DFT results

Formula, Space group, Case, Functional, Remark, Result
ZrSiC2, P3m1, "point defect N(C) (site 2 of 6), 1 in 24", DFT (LDA), doubtful, cell spin magnetic moment 0.000 Bohr magnetons; largest on-site spin moment 0.000 Bohr magnetons
GeSi11, Cm, "neutral point defect V(Si) (site 1 of 11), 36-atom cell", DFT (r2SCAN), doubtful, cell spin magnetic moment 0.499 Bohr magnetons; largest on-site spin moment 0.156 Bohr magnetons
Cd3S2Se, C2, "Bi substituting for Se, 1 in 4", r2SCAN+D4, "doubtful: the moment doesn't fit the electron count, so bands are partly filled on this k-mesh", cell spin magnetic moment 0.778 Bohr magnetons; largest on-site spin moment 0.239 Bohr magnetons
GeSi3O8, C2, "neutral point defect F(i), 24-atom cell", DFT (r2SCAN), -, cell spin magnetic moment 1 Bohr magnetons; largest on-site spin moment 0.601 Bohr magnetons
LiTl2InF6, Fm-3m, "Sn substituting for In, 1 in 4", DFT (PBE), -, cell spin magnetic moment 1 Bohr magnetons
In3P2As, P3m1, "point defect Cd(In) (next to 3 As and 1 P), 1 in 12", HSE06+D3(BJ), doubtful, cell spin magnetic moment 0.000 Bohr magnetons; largest on-site spin moment 0.000 Bohr magnetons
Hg3S2Te, P3m1, "point defect Mn(Hg) (next to 3 S and 1 Te), 1 in 12", r2SCAN+rVV10, "doubtful: the moment doesn't fit the electron count, so bands are partly filled on this k-mesh", cell spin magnetic moment 4.892 Bohr magnetons; largest on-site spin moment 4.226 Bohr magnetons
KLaHf2O6, I-42m, "neutral La-on-Hf antisite, 40-atom cell", DFT (LDA), "doubtful: the moment doesn't fit the electron count, so bands are partly filled on this k-mesh", cell spin magnetic moment 0.847 Bohr magnetons; largest on-site spin moment 0.071 Bohr magnetons
InGa3Se3S, P3m1, "neutral H interstitial, 32-atom cell", DFT (r2SCAN), "doubtful: the moment doesn't fit the electron count, so bands are partly filled on this k-mesh", cell spin magnetic moment 0.558 Bohr magnetons; largest on-site spin moment 0.097 Bohr magnetons
HfZrO4, Pban, "Ta substituting for Zr, 1 in 4", DFT (PBE), -, cell spin magnetic moment 0.970 Bohr magnetons; largest on-site spin moment 0.683 Bohr magnetons
thortveitite-type Y2Si2O7, -, "point defect Al(Si), 25% Al", DFT (PBEsol), -, cell spin magnetic moment 1 Bohr magnetons; largest on-site spin moment 0.196 Bohr magnetons
Na4BaS2I2, P4/mmm, "point defect Te(I) (4-fold site), 12.5% Te", DFT (PBE), -, cell spin magnetic moment 0.981 Bohr magnetons; largest on-site spin moment 0.204 Bohr magnetons
In2Al3P5, Cm, "neutral point defect V(P) (site 1 of 3), 30-atom cell", DFT (PBE), "doubtful: the moment doesn't fit the electron count, so bands are partly filled on this k-mesh", cell spin magnetic moment 0.654 Bohr magnetons; largest on-site spin moment 0.043 Bohr magnetons
InGa3Al2N6, Cm, "point defect Mn(Al) (site 1 of 2), 25% Mn", optB88-vdW, -, cell spin magnetic moment 4 Bohr magnetons; largest on-site spin moment 3.588 Bohr magnetons
Ta2O5, Pmmn, "point defect Mo(Ta), 25% Mo", DFT (PBEsol), "doubtful: the moment doesn't fit the electron count, so bands are partly filled on this k-mesh", cell spin magnetic moment 0.758 Bohr magnetons; largest on-site spin moment 0.700 Bohr magnetons
diamond cubic Si, -, "neutral point defect Si(i), 32-atom cell", DFT (PBEsol), -, cell spin magnetic moment 0.035 Bohr magnetons; largest on-site spin moment 0.002 Bohr magnetons